DFT results

With G0W0 from r²SCAN, we obtain for TlBiTe2 (R-3m) (on the r2SCAN+rVV10 structure) a calculated min. direct gap of 0.79 eV.

In experiments on Ti4AlN3 (P63/mmc), a = 2.99, c = 23.37 Å. Calculations on Ti4AlN3 MAX phase with vdW-DF2 yield a unit-cell edge length a of 3.047 Å and a lattice constant c of 23.745 Å.